DFT results

r2SCAN meta-GGA run on FeAgKO2 [Cccm] finished: net magnetic moment = 0.00 μB per atom
vdW-DF-C09 run on TaFePb2O6 [Fm-3m], +2% uniaxial strain along [111] (remark: not the ground state) finished: net magnetic moment = 0.50 μB per atom